SrAgIn2Sn [I4mm] | PET-OMat-S (machine-learned potential) (remark: without LO-TO splitting) | highest phonon wavenumber at q = 0 (without LO–TO splitting): 159 cm^-1
TiRhCoSn [No. 216] | r²SCAN (remark: not the ground state; without LO-TO splitting) | highest phonon wavenumber at q = 0 (without LO–TO splitting): 219 cm^-1
Pt2Pd3Zn2 [No. 12] | GGA-PBEsol (remark: without LO-TO splitting) | highest phonon wavenumber at q = 0 (without LO–TO splitting): 206 cm^-1
La2PtPd2 [No. 71] | MACE-MPA-0 (machine-learned potential) (remark: without LO-TO splitting) | highest phonon wavenumber at q = 0 (without LO–TO splitting): 152 cm^-1
Rh4Co [I4/m] | GGA-PBEsol (remark: without LO-TO splitting) | highest phonon wavenumber at q = 0 (without LO–TO splitting): 237 cm^-1
Mg2Cd3S3Te2 [R3m] | SevenNet-l3i5 (machine-learned potential) (remark: without LO-TO splitting) | highest phonon wavenumber at q = 0 (without LO–TO splitting): 324 cm^-1
NiAgAl3 [No. 160] | EAM (force field) (remark: without LO-TO splitting) | highest phonon wavenumber at q = 0 (without LO–TO splitting): 290 cm^-1
ScBiSe3 [No. 11] | SevenNet-l3i5 (machine-learned potential) (remark: without LO-TO splitting) | highest phonon wavenumber at q = 0 (without LO–TO splitting): 254 cm^-1
CoNi2Ga3 [No. 123] | GGA-PBEsol (remark: without LO-TO splitting) | highest phonon wavenumber at q = 0 (without LO–TO splitting): 237 cm^-1
Cr4AlGeC2 [No. 187] | SevenNet-l3i5 (machine-learned potential) (remark: without LO-TO splitting) | highest phonon wavenumber at q = 0 (without LO–TO splitting): 582 cm^-1
YPtGa4 [No. 63] | PET-MAD-S 1.6 (machine-learned potential) (remark: without LO-TO splitting) | highest phonon wavenumber at q = 0 (without LO–TO splitting): 248 cm^-1
Y2Ni2Se [No. 166] | GGA-PBEsol (remark: without LO-TO splitting) | highest phonon wavenumber at q = 0 (without LO–TO splitting): 290 cm^-1
IrRh2In4 [No. 166] | GGA-PBEsol (remark: without LO-TO splitting) | highest phonon wavenumber at q = 0 (without LO–TO splitting): 198 cm^-1
CsLiCdO2 [P-1] | GGA-PBEsol (remark: doubtful: it relaxed to a cell whose proportions differ from the given one's by over 8%; without LO-TO splitting) | highest phonon wavenumber at q = 0 (without LO–TO splitting): 489 cm^-1
HfAuAl [No. 189] | GGA-PBEsol (remark: without LO-TO splitting) | highest phonon wavenumber at q = 0 (without LO–TO splitting): 338 cm^-1
Al5P3As2 [Cm] | PET-OMat-S (machine-learned potential) (remark: without LO-TO splitting) | highest phonon wavenumber at q = 0 (without LO–TO splitting): 422 cm^-1
TeAsCl [No. 156] | PET-MAD-S 1.6+D3(BJ) (machine-learned potential) (remark: without LO-TO splitting) | highest phonon wavenumber at q = 0 (without LO–TO splitting): 232 cm^-1
La3Ni2N3P2 [No. 139] | SevenNet-0 (machine-learned potential) (remark: without LO-TO splitting) | highest phonon wavenumber at q = 0 (without LO–TO splitting): 802 cm^-1
La8PdSn2 [No. 12] | GGA-PBEsol (remark: without LO-TO splitting) | highest phonon wavenumber at q = 0 (without LO–TO splitting): 136 cm^-1
Ni2CuAl2 [P3m1] | SevenNet-l3i5 (machine-learned potential) (remark: without LO-TO splitting) | highest phonon wavenumber at q = 0 (without LO–TO splitting): 384 cm^-1
Y3AgAl3Ge2 [No. 189] | GGA-PBEsol (remark: without LO-TO splitting) | highest phonon wavenumber at q = 0 (without LO–TO splitting): 294 cm^-1
Ba2CuZn [No. 194] | SevenNet-l3i5 (machine-learned potential) (remark: without LO-TO splitting) | highest phonon wavenumber at q = 0 (without LO–TO splitting): 161 cm^-1
YRhZn [No. 189] | GGA-PBEsol (remark: without LO-TO splitting) | highest phonon wavenumber at q = 0 (without LO–TO splitting): 197 cm^-1
SrNiH6 [No. 166] | MACE-MPA-0+D3(BJ) (machine-learned potential) (remark: without LO-TO splitting) | highest phonon wavenumber at q = 0 (without LO–TO splitting): 1884 cm^-1
Sn2GeS2Se4 [C2/m] | PET-OMat-S+D3(BJ) (machine-learned potential) (remark: without LO-TO splitting) | highest phonon wavenumber at q = 0 (without LO–TO splitting): 301 cm^-1
GaVO4 [No. 63] | CHGNet 0.3.0 (machine-learned potential) (remark: without LO-TO splitting) | highest phonon wavenumber at q = 0 (without LO–TO splitting): 846 cm^-1
HfFeNiSi2 [No. 119] | r²SCAN (remark: without LO-TO splitting) | highest phonon wavenumber at q = 0 (without LO–TO splitting): 534 cm^-1
LaZnPS [R-3m] | GGA-PBEsol (remark: without LO-TO splitting) | highest phonon wavenumber at q = 0 (without LO–TO splitting): 292 cm^-1
NaIBr3 [No. 2] | PET-OMat-S (machine-learned potential) (remark: without LO-TO splitting) | highest phonon wavenumber at q = 0 (without LO–TO splitting): 200 cm^-1
Na2Nb2Se3S [P3m1] | PET-OMAD-S (machine-learned potential) (remark: without LO-TO splitting) | highest phonon wavenumber at q = 0 (without LO–TO splitting): 364 cm^-1
VPd3Cu2 [No. 123] | GGA-PBEsol (remark: without LO-TO splitting) | highest phonon wavenumber at q = 0 (without LO–TO splitting): 275 cm^-1
BaSrMg2Bi4 [I4mm] | r²SCAN (remark: without LO-TO splitting) | highest phonon wavenumber at q = 0 (without LO–TO splitting): 257 cm^-1